## AgH4C2N3Se2 (P21/c)
HSE06+D3(BJ) results
calculated E_gap: 3.12 eV

## Ag9Cu (C2/m), +2% uniaxial strain along [001]
PET-OMat-S (machine-learned potential) results
cell volume per atom: 17.3 Å^3/atom

## Al7NSb6 (I-4m2)
HSE06 results
density: 4.345 g cm⁻³
mean nearest-neighbor separation: 2.532 Å
lattice parameter a: 4.181 Å
unit cell dimension c: 40.81 Å
N-site bond length averaged over the 4 nearest neighbours: 2.173 Å

## Au3Ni5 (I-4m2), no spin
HSE06 results
remark: doubtful: it includes the strain energy of another functional's geometry
total energy relative to the FM-initialised calculation: 514.4 meV per Ni atom

## RbCl2 (I4/mmm), +3% biaxial strain in the (110) plane
AM05 results
CBM effective mass: 1.41 m_0

## NiVF6 (R-3)
r²SCAN results
remark: not the ground state
magnetic moment: 0.38 Bohr magnetons per atom

## Ta2Ru5 (R-3m)
PET-OMAD-S (machine-learned potential) results
heat of formation: 0.12 eV per atom

## Sr3Mg3In2Ga (P-62m)
PET-OMAD-S (machine-learned potential) results
Hill-averaged shear modulus G_H: 13.40 GPa
VRH Young's modulus: 35.24 GPa
elastic tensor component C11: 43.24 GPa
elastic tensor component C12: 23.14 GPa
elastic tensor component C13: 28.79 GPa
elastic tensor component C33: 37.12 GPa

## Ti4Pd3Au (Pm)
PBEsol results
magnetic moment: 0.08 Bohr magnetons per atom

## Cs2LiRhF6 (P-3m1), +2% uniaxial strain along [11-20], other dimensions held
PET-MAD-S 1.6 (machine-learned potential) results
E_strain: 0.959 meV per atom
axial stress under uniaxial loading (tensile positive): 0.874 GPa

## Sc4Po3Te (Pm-3m)
PET-MAD-S 1.6 (machine-learned potential) results
frequency of the lowest Γ-point optical mode (negative values denote imaginary frequencies): -71.96 1/cm

## Y5NbZn6 (Immm)
PET-MAD-S 1.6 (machine-learned potential) results
cell volume per atom: 21.2 Å^3/atom